First-principles data

crystal	case	theory	remark	thermochemical threshold energy at 0 K [eV]
the gas-phase ion-pair formation e⁻ + RhCp(vtms)(CO) → RhCp(CO)⁻ + SiMe3(vinyl)⁺ + e⁻	vtms: vinyltrimethylsilane	ωB97M-V//ωB97X-D3(BJ)	not checked against measurements	9.61
the gas-phase dissociative electron attachment e⁻ + YCp2Br → YCpBr⁻ + Cp	-	PBE0-D3(BJ)//ωB97X-D3(BJ)	not checked against measurements	3.63